Computed values

1. YInGeS4 [P21, #4]: r2SCAN+rVV10 and r2SCAN elastic stiffness constant C44 12.0 GPa, elastic stiffness constant C55 14.2 GPa, elastic stiffness constant C66 17.2 GPa, elastic stiffness constant C15 -10.4 GPa, elastic stiffness constant C25 1.9 GPa, elastic stiffness constant C35 1.6 GPa
2. ScOF (scandium oxide fluoride) [P21/c, #14], p-type conduction: HSE06 + SOC maximum PF/τ at 300 K 27 ×10¹⁰ W/(m K² s), maximum PF/τ at 600 K 46 ×10¹⁰ W/(m K² s), maximum PF/τ at 900 K 52 ×10¹⁰ W/(m K² s)
3. half-Heusler lithium zinc arsenide, p-type conduction: r2SCAN + SOC maximum PF/τ at 300 K 8.4 ×10¹⁰ W/(m K² s), maximum PF/τ at 600 K 31 ×10¹⁰ W/(m K² s), maximum PF/τ at 900 K 62 ×10¹⁰ W/(m K² s)
4. AgAlSeS [Cc]: r²SCAN static dielectric constant 8.1
5. PbSe2 (lead diselenide) [I4/mcm, #140], p-type conduction: r2SCAN + SOC (remark: The undoped crystal's own electrons and holes change the coefficient by 10 μV/K or more up to 10²⁰ per cm³ at 300 K, up to 10²⁰ at 600 K and up to 10²⁰ at 900 K, and the second set's often at heavier doping and lower temperature too. Those values, of which some even have their sign reversed, hang on the overlap, and on giving electrons and holes the same relaxation time. r2SCAN can close a real gap. HSE06 gives these bands no gap) highest power factor normalised by the relaxation time at 600 K with a Seebeck coefficient of magnitude no less than 100 microvolts per K 19 ×10¹⁰ W/(m K² s), highest power factor normalised by the relaxation time at 900 K with a Seebeck coefficient of magnitude no less than 100 microvolts per K 37 ×10¹⁰ W/(m K² s)
6. CuGePS [R3m, #160]: r²SCAN percent change in lattice parameter a per 1% change in volume 0.36, percent expansion of the c axis for 1% volume expansion 0.29
7. Pr7Pt3 [P63mc, #186]: r²SCAN electrical resistivity along the a axis at 300 K 300 μΩ·cm, resistivity parallel to c at 300 K 230 μΩ·cm
8. CuAl2CrTi2S8 [Cm, #8]: r²SCAN root-mean-square displacement of copper atoms along a at 298 K 0.094 angstrom, r.m.s. amplitude of vibration of copper parallel to the b axis at 298 K 0.097 angstrom, square root of the c-axis mean-square displacement (MSD) of Cu at 298 K 0.095 angstrom, root-mean-square displacement of aluminum atoms along a at 298 K 0.086 angstrom, r.m.s. amplitude of vibration of aluminum parallel to the b axis at 298 K 0.087 angstrom, square root of the c-axis mean-square displacement (MSD) of Al at 298 K 0.083 angstrom
9. LiDyS2 [R-3m], electrons: r2SCAN + SOC maximum PF/τ at 300 K 11 ×10¹⁰ W/(m K² s), maximum PF/τ at 600 K 31 ×10¹⁰ W/(m K² s), maximum PF/τ at 900 K 56 ×10¹⁰ W/(m K² s)
10. BaAg2SnSe2S2 [C2, #5]: r2SCAN + SOC (remark: The undoped crystal's own electrons and holes change the coefficient by 10 μV/K or more up to 10¹⁸ per cm³ at 900 K, and the second set's often at heavier doping and lower temperature too. Those values hang on the gap, and on giving electrons and holes the same relaxation time. r2SCAN usually makes a gap too narrow. HSE06 gives these bands a gap of 1.14 eV) intrinsic electrical conductivity in the most conductive direction divided by the relaxation time at 300 K 7.5e-06 ×10¹⁸ per Ω m s, intrinsic electrical conductivity in the most conductive direction divided by the relaxation time at 600 K 0.0085 ×10¹⁸ per Ω m s, intrinsic electrical conductivity in the most conductive direction divided by the relaxation time at 900 K 0.11 ×10¹⁸ per Ω m s, undoped conductivity-to-relaxation-time ratio in the second most conductive principal direction at 300 K 6.1e-06 ×10¹⁸ per Ω m s, undoped conductivity-to-relaxation-time ratio in the second most conductive principal direction at 600 K 0.0068 ×10¹⁸ per Ω m s, undoped conductivity-to-relaxation-time ratio in the second most conductive principal direction at 900 K 0.088 ×10¹⁸ per Ω m s
11. trigonal tellurium [P3121, #152], calculated at 300 K: r2SCAN+rVV10 median vg (heat carriers, lowest-κ direction) 0.99 km s⁻¹, median phonon lifetime (heat-carrying modes, minimum-κ direction) 11 ps
12. Cu3AsSe2S2 [Fmm2]: r2SCAN + SOC (remark: The undoped crystal's own electrons and holes change the coefficient by 10 μV/K or more up to 10²¹ per cm³ at 300 K, up to 10²¹ at 600 K and up to 10²¹ at 900 K, and the second set's often at heavier doping and lower temperature too. Those values hang on the overlap, and on giving electrons and holes the same relaxation time. r2SCAN can close a real gap) intrinsic c-axis conductivity normalised by the relaxation time τ at 300 K 29 ×10¹⁸ per Ω m s, intrinsic c-axis conductivity normalised by the relaxation time τ at 600 K 31 ×10¹⁸ per Ω m s, intrinsic c-axis conductivity normalised by the relaxation time τ at 900 K 34 ×10¹⁸ per Ω m s